Computed values

- (101) face of alpha-cristobalite SiO₂ carrying 4.9 hydroxyls per square nanometre as single silanols, C atom (in a molecule with no bond to the surface; bonded to 2 H and 2 C; C-C 1.53 Å) of intact adsorbed BuPO3H2, coverage 0.61 per nm²: HSE06 ΔSCF on r2SCAN+rVV10 geometries (remark: its lab check passed, but had no case like this) carbon 1s ionisation energy referred to the adsorbate-free surface's vacuum level after calibration against a single measured line 290.72 eV
- InGaZnO₄ with an amorphous structure, O atom (bonded to 1 In, 1 Ga and 2 Zn; 3.05 Å from the defect) at interstitial H (charge -1; as H on metal; nearest metals Zn at 1.6 Å, Zn at 1.8 Å, Ga at 2.6 Å, Zn at 2.7 Å and In at 3.2 Å): LAK on r2SCAN geometries (remark: such values missed their lab check; a learned potential made the glass; usually not the lowest form at this charge) ¹⁷O quadrupolar coupling constant C_Q 2.55 MHz